DFT results

At the PET-OMat-S (machine-learned potential) level, In2CuP (Cmcm, orthorhombic) (remark: without LO-TO splitting) shows a highest optical phonon frequency at Γ of 367 1/cm.
According to PBEsol, a nanosheet of HfSe2 (in-plane εxx = εyy = -0.8%) (remark: without LO-TO splitting) has a highest optical phonon frequency at Γ of 231 1/cm.
At the r2SCAN level, TiRuIrAl (P4mm) (remark: without LO-TO splitting) shows a highest optical phonon frequency at Γ of 425 1/cm.
According to LDA, GeSi2 (I-4m2) (-1% biaxial strain in the (001) plane) (remark: without LO-TO splitting) has a highest optical phonon frequency at Γ of 487 1/cm.